First-principles data

La$_{2}$MnSn [R3m]; PET-OMat-S (machine-learned potential) (remark: not the ground state; without LO-TO splitting); top optical phonon: 188 cm⁻¹